Calculated properties

Calculations on the calcium manganese arsenide CaMn<sub>2</sub>As<sub>2</sub> (space group P-3m1) (start: r²SCAN) with DFT (r2SCAN) yield a r²SCAN bandgap before the G₀W₀ correction of 0.38 eV.